DFT results

Crystal	Symmetry	Functional	Cell volume per atom [A^3/atom]
Ca4WSnO8	P4/mmm, tetragonal	r2SCAN meta-GGA	13